Simulation summary

Crystal	System	Functional	Remark	Result
reaction N2H4* → NH2NH* + H* on Ru(10-15) precovered with 1.2 DMBD per nm²	1.69 nm² cell, dmbd: 2,3-dimethylbutadiene	rev-vdW-DF2	this method missed its lab check on clean surfaces' barriers; any barrier to entering the layer is left out	energy of the transition state relative to the gas-phase reactant -1.25 eV
AlN	Pd incorporated on the Al sublattice, net spin 2 μB at charge +1 and 3 μB at charge 0	HSE06 + one-dimensional multiphonon theory	such values missed their lab check badly, and real capture can be far faster	direct multiphonon capture cross-section at 300 K (hole capture at charge 0) 2.6e-15 cm²; direct multiphonon capture cross-section at 150 K (hole capture at charge 0) 2.6e-15 cm²; direct multiphonon capture cross-section at 450 K (hole capture at charge 0) 3.1e-15 cm²; direct multiphonon capture coefficient at 300 K (hole capture at charge 0) 2.4e-08 cm³/s; activation energy of the capture cross-section near 300 K (hole capture at charge 0) 0.01 eV